Compound, Space group, Method, Result
Ca2MnAl3, P4332, PBEsol+DMFT at 600 K with a fixed double counting, relative DMFT spectral weight of the magnetic ions at the poorer gap edge (taken as 0 for no gap or a gap set by a wide band) 0.00 %; average long-lived magnetic moment of the Mn atoms from DMFT 3.30 μB
In2NbO3, "P2_1/c, #14", r2SCAN, formation enthalpy -1.92 eV atom⁻¹
CuAu5Se3, "P-1, #2", r2SCAN+rVV10, calculated density 11.58 g cm⁻³; formation energy with respect to competing phases 41 meV atom⁻¹; cohesive energy of the solid 3.52 eV atom⁻¹; DOS(EF) 0.31 per eV per atom
AgInS2 (silver indium sulfide), "P3m1, #156", r2SCAN, shear modulus G 17 GPa; Young's modulus 47 GPa